Q: What does EAM (force field) give for WTa<sub>5</sub>Al<sub>2</sub> (space group No. 115)?
A: The bulk modulus B<sub>0</sub> is 171 GPa.

Q: What does rVV10 give for PdTeSe (space group No. 164)?
A: The bulk modulus B<sub>0</sub> is 61 GPa.

Q: What does hybrid DFT (HSE06) give for Ta<sub>4</sub>MgC<sub>2</sub>As (space group No. 187)?
A: The bulk modulus B<sub>0</sub> is 162 GPa.

Task: estimate the SevenNet-l3i5 (machine-learned potential) result for Au7Pt2 (space group P-31m).
Answer: bulk modulus B<sub>0</sub> 156 GPa

Task: estimate the DFT (r2SCAN) result for Hf<sub>3</sub>NbCN<sub>3</sub> (space group No. 38) (remark: doubtful: two programs disagree under PBEsol).
Answer: bulk modulus B<sub>0</sub> 276 GPa

Q: What does PET-OMat-S+D3(BJ) (machine-learned potential) give for ordered Cd<sub>0.4</sub>Hg<sub>0.6</sub>Te (space group No. 119)?
A: The bulk modulus B<sub>0</sub> is 39 GPa.

Q: What does DFT-PBEsol give for IrCuO<sub>4</sub> (space group No. 109)?
A: The bulk modulus B<sub>0</sub> is 212 GPa.

Task: estimate the DFT (r2SCAN) result for In<sub>4</sub>GeBi<sub>2</sub>Te (space group No. 121) (constrained to the In<sub>4</sub>GeSb<sub>2</sub>Te lattice).
Answer: bulk modulus B<sub>0</sub> 48 GPa

Q: What does MACE-MPA-0 (machine-learned potential) give for MgLa<sub>3</sub>Fe (space group No. 221)?
A: The bulk modulus B<sub>0</sub> is 44 GPa.

Task: estimate the MACE-MPA-0 (machine-learned potential) result for Ga<sub>2</sub>AlPS<sub>3</sub> (space group No. 8).
Answer: bulk modulus B<sub>0</sub> 51 GPa

Task: estimate the DFT (r2SCAN) result for Mg<sub>4</sub>PdPt<sub>2</sub> (space group No. 166).
Answer: bulk modulus B<sub>0</sub> 96 GPa

Q: What does PET-MAD-S 1.6 (machine-learned potential) give for NbC (space group P63/mmc)?
A: The bulk modulus B<sub>0</sub> is 258 GPa.
As measured, NbC (Fm-3m) has a bulk modulus of 300 GPa (ultrasonic).

Q: What does DFT-PBEsol give for CoNi2Hg (space group P4/mmm) (on the lattice of CoNi2Zn)?
A: The bulk modulus B<sub>0</sub> is 371 GPa.

Task: estimate the PET-OMat-S (machine-learned potential) result for Ti<sub>8</sub>NiZn<sub>3</sub> (space group No. 123).
Answer: bulk modulus B<sub>0</sub> 110 GPa

Q: What does DFT-PBEsol give for Cu2ZnSiSe2Te2 (space group C2)?
A: The bulk modulus B<sub>0</sub> is 65 GPa.

Q: What does PET-OMat-S (machine-learned potential) give for CdSn<sub>4</sub>Se<sub>5</sub> (space group No. 139)?
A: The bulk modulus B<sub>0</sub> is 44 GPa.